Calculated properties

According to r²SCAN+rVV10, the (021) surface of BaIn2Te4 (space group Cccm) (remark: may be polar) has a surface energy σ of 0.46 J/m².